## amorphous In-Ga-Zn-O (In:Ga:Zn = 1:3:2), O atom (neighbours Ga at 1.82 Å (which has 3 O), Ga at 1.86 Å (4 O), Zn at 1.90 Å (4 O); 3.04 Å from the defect) at an O vacancy (charge +1; the missing O was bonded to 2 Ga and 1 Zn; nearest metals Ga at 1.9 Å, Ga at 1.9 Å, Zn at 2.8 Å, Ga at 3.2 Å and Ga at 3.3 Å)
HSE06 on r2SCAN geometries results
remark: not checked against measurements; a learned potential made the glass; this form is never the stable one in HSE06
isotropic ¹⁷O hyperfine constant a_iso: -27.2 MHz
¹⁷O hyperfine principal value (smallest in magnitude): -15.4 MHz
¹⁷O HFC tensor principal value of intermediate magnitude: -15.7 MHz
largest-magnitude ¹⁷O A-tensor principal component: -50.5 MHz

## amorphous In-Ga-Zn oxide (In:Ga:Zn = 1:1:2), O atom (neighbours Zn at 1.90 Å (which has 4 O), Zn at 1.94 Å (4 O), Zn at 2.06 Å (4 O), In at 2.28 Å (4 O); 3.19 Å from the defect) at an O vacancy holding one H (charge 0; as H on metal; the missing O was bonded to 1 In and 2 Zn; nearest metals In at 1.6 Å, Zn at 2.2 Å, Zn at 2.4 Å, Zn at 3.1 Å and Ga at 3.4 Å)
LAK on r2SCAN geometries results
remark: not checked against measurements; a learned potential made the glass; it may ionize in a larger cell; this form is never the stable one in HSE06
isotropic ¹⁷O hyperfine constant a_iso: -63.9 MHz
¹⁷O hyperfine principal value (smallest in magnitude): -49.7 MHz
¹⁷O HFC tensor principal value of intermediate magnitude: -49.8 MHz
largest-magnitude ¹⁷O A-tensor principal component: -92.0 MHz

## amorphous In-Ga-Zn oxide (In:Ga:Zn = 1:2:1), O atom (neighbours Ga at 1.81 Å (which has 3 O), In at 2.07 Å (5 O), Zn at 2.07 Å (4 O); 4.4 Å from the defect) at an O vacancy holding one H (charge 0; as H on metal; the missing O was bonded to 1 In, 1 Ga and 1 Zn; nearest metals Ga at 1.8 Å, In at 2.1 Å, Zn at 2.5 Å, Ga at 2.9 Å and Zn at 3.1 Å)
r²SCAN results
remark: not checked against measurements; a learned potential made the glass; it may ionize in a larger cell; this form is never the stable one in HSE06
isotropic ¹⁷O hyperfine constant a_iso: -33.5 MHz
¹⁷O hyperfine principal value (smallest in magnitude): -23.2 MHz
¹⁷O HFC tensor principal value of intermediate magnitude: -23.8 MHz
largest-magnitude ¹⁷O A-tensor principal component: -53.6 MHz

## amorphous InGaZnO₄, O atom (neighbours In at 2.02 Å (which has 4 O), In at 2.10 Å (6 O), In at 2.24 Å (4 O); 3.09 Å from the defect) at an O vacancy holding one H (charge 0; as H on metal; the missing O was bonded to 1 In, 1 Ga and 1 Zn; nearest metals Ga at 1.6 Å, In at 1.8 Å, Ga at 2.6 Å, Ga at 3.5 Å and Ga at 3.6 Å)
HSE06 on r2SCAN geometries results
remark: not checked against measurements; a learned potential made the glass; the structure isn't a minimum in HSE06; this form is never the stable one in HSE06
isotropic ¹⁷O hyperfine constant a_iso: -61.9 MHz
¹⁷O hyperfine principal value (smallest in magnitude): -51.0 MHz
¹⁷O HFC tensor principal value of intermediate magnitude: -51.3 MHz
largest-magnitude ¹⁷O A-tensor principal component: -83.5 MHz

## amorphous Ga₂O₃, O atom (neighbours Ga at 1.83 Å (which has 4 O), Ga at 1.92 Å (3 O), Ga at 2.04 Å (5 O), Ga at 2.29 Å (6 O); 2.67 Å from the defect) at an O vacancy (charge +1; the missing O was bonded to 3 Ga; nearest metals Ga at 1.9 Å, Ga at 2.4 Å, Ga at 3.0 Å, Ga at 3.2 Å and Ga at 3.7 Å)
HSE06 on r2SCAN geometries results
remark: not checked against measurements; a learned potential made the glass; this form is never the stable one in HSE06
isotropic ¹⁷O hyperfine constant a_iso: -72.8 MHz
¹⁷O hyperfine principal value (smallest in magnitude): -59.6 MHz
¹⁷O HFC tensor principal value of intermediate magnitude: -59.9 MHz
largest-magnitude ¹⁷O A-tensor principal component: -98.8 MHz

## amorphous In-Ga-Zn-O (In:Ga:Zn = 5:1:6), O atom (neighbours Zn at 1.92 Å (which has 4 O), Zn at 1.94 Å (4 O), In at 2.20 Å (4 O), In at 2.30 Å (6 O); 2.79 Å from the defect) at an O vacancy (charge +1; the missing O was bonded to 1 In, 1 Ga and 2 Zn; nearest metals Ga at 1.9 Å, In at 2.0 Å, Zn at 2.0 Å, Zn at 2.8 Å and Zn at 2.9 Å)
HSE06 on r2SCAN geometries results
remark: not checked against measurements; a learned potential made the glass; it may ionize in a larger cell; this form is never the stable one in HSE06
isotropic ¹⁷O hyperfine constant a_iso: -41.0 MHz
¹⁷O hyperfine principal value (smallest in magnitude): -32.8 MHz
¹⁷O HFC tensor principal value of intermediate magnitude: -32.9 MHz
largest-magnitude ¹⁷O A-tensor principal component: -57.3 MHz

## amorphous In-Ga-Zn-O (In:Ga:Zn = 1:3:6), O atom (neighbours Ga at 1.85 Å (which has 4 O), Zn at 1.93 Å (4 O), Zn at 1.98 Å (4 O); H at 2.18 Å; 2.18 Å from the defect) at interstitial H (charge 0; as H on metal; nearest metals Zn at 1.8 Å, Zn at 1.8 Å, Ga at 2.9 Å, Ga at 2.9 Å and Zn at 3.2 Å)
HSE06 on r2SCAN geometries results
remark: a learned potential made the glass; the structure isn't a minimum in HSE06; this form is never the stable one in HSE06
isotropic ¹⁷O hyperfine constant a_iso: -47.0 MHz
¹⁷O hyperfine principal value (smallest in magnitude): -10.0 MHz
¹⁷O HFC tensor principal value of intermediate magnitude: -11.0 MHz
largest-magnitude ¹⁷O A-tensor principal component: -121 MHz

## amorphous Ga-Zn-O with Ga:Zn = 1:5, O atom (neighbours Zn at 1.98 Å (which has 5 O), Zn at 2.00 Å (4 O), Zn at 2.01 Å (4 O), Zn at 2.01 Å (4 O); 2.49 Å from the defect) at interstitial H (charge 0; as H on metal; nearest metals Zn at 1.8 Å, Zn at 1.8 Å, Zn at 2.7 Å, Zn at 2.9 Å and Zn at 2.9 Å)
LAK on r2SCAN geometries results
remark: a learned potential made the glass; this form is never the stable one in HSE06
isotropic ¹⁷O hyperfine constant a_iso: -33.7 MHz
¹⁷O hyperfine principal value (smallest in magnitude): -13.3 MHz
¹⁷O HFC tensor principal value of intermediate magnitude: -13.6 MHz
largest-magnitude ¹⁷O A-tensor principal component: -74.1 MHz

## amorphous In-Zn oxide (In:Zn = 1:3), O atom (neighbours Zn at 1.90 Å (which has 3 O), Zn at 1.93 Å (4 O), Zn at 2.01 Å (4 O), In at 2.16 Å (6 O); 3.43 Å from the defect) at an O vacancy (charge +1; the missing O was bonded to 1 In and 3 Zn; nearest metals Zn at 2.0 Å, Zn at 2.2 Å, In at 2.4 Å, Zn at 2.8 Å and Zn at 3.4 Å)
r²SCAN results
remark: not checked against measurements; a learned potential made the glass; it may ionize in a larger cell; this form is never the stable one in HSE06
isotropic ¹⁷O hyperfine constant a_iso: -44.9 MHz
¹⁷O hyperfine principal value (smallest in magnitude): -35.3 MHz
¹⁷O HFC tensor principal value of intermediate magnitude: -35.6 MHz
largest-magnitude ¹⁷O A-tensor principal component: -63.7 MHz

## amorphous In-Zn-O with In:Zn = 1:2, O atom (neighbours Zn at 1.97 Å (which has 4 O), Zn at 2.03 Å (5 O), In at 2.18 Å (5 O), In at 2.26 Å (6 O); 2.44 Å from the defect) at interstitial H (charge 0; as H on metal; nearest metals Zn at 1.7 Å, Zn at 1.8 Å, In at 2.3 Å, In at 2.7 Å and Zn at 3.5 Å)
r²SCAN results
remark: a learned potential made the glass; this form is never the stable one in HSE06
isotropic ¹⁷O hyperfine constant a_iso: -27.0 MHz
¹⁷O hyperfine principal value (smallest in magnitude): -13.7 MHz
¹⁷O HFC tensor principal value of intermediate magnitude: -13.7 MHz
largest-magnitude ¹⁷O A-tensor principal component: -53.5 MHz

## amorphous In-Ga-O with In:Ga = 1:1, O atom (neighbours Ga at 1.85 Å (which has 5 O), In at 2.09 Å (5 O), In at 2.18 Å (6 O); 3.73 Å from the defect) at an O vacancy (charge +1; the missing O was bonded to 3 In; nearest metals In at 2.0 Å, In at 2.1 Å, In at 2.5 Å, Ga at 3.4 Å and In at 3.4 Å)
r²SCAN results
remark: not checked against measurements; a learned potential made the glass; this form is never the stable one in HSE06
isotropic ¹⁷O hyperfine constant a_iso: -33.5 MHz
¹⁷O hyperfine principal value (smallest in magnitude): -24.9 MHz
¹⁷O HFC tensor principal value of intermediate magnitude: -25.1 MHz
largest-magnitude ¹⁷O A-tensor principal component: -50.5 MHz

## amorphous Ga-Zn-O with Ga:Zn = 5:1, O atom (neighbours Ga at 1.87 Å (which has 3 O), Ga at 1.89 Å (5 O), Ga at 1.89 Å (5 O); 2.86 Å from the defect) at an O vacancy holding one H (charge 0; as H on metal; the missing O was bonded to 2 Ga and 1 Zn; nearest metals Ga at 1.6 Å, Ga at 1.8 Å, Zn at 2.2 Å, Ga at 2.9 Å and Ga at 3.1 Å)
HSE06 on r2SCAN geometries results
remark: not checked against measurements; a learned potential made the glass; it may ionize in a larger cell; this form is never the stable one in HSE06
isotropic ¹⁷O hyperfine constant a_iso: -62.0 MHz
¹⁷O hyperfine principal value (smallest in magnitude): -48.8 MHz
¹⁷O HFC tensor principal value of intermediate magnitude: -48.9 MHz
largest-magnitude ¹⁷O A-tensor principal component: -88.4 MHz